Computed values

α-cristobalite SiO₂(101) with single silanols (one OH per surface Si) at 4.9 per nm², reaction O-Si(OEt)3* → O-Si(OH)(OEt)2* + CH2=CH2 (alkene elimination; following O-H* + Si(OEt)4 → O-Si(OEt)3* + EtOH; the grafted Si is bonded to one O of the surface), 1.63 nm² simulation cell | r2SCAN+rVV10 | bond length d_O–H in the reaction product (shorter of two new bonds) 0.97 Å | R_O–H (product, longer of two bonds formed) 0.98 Å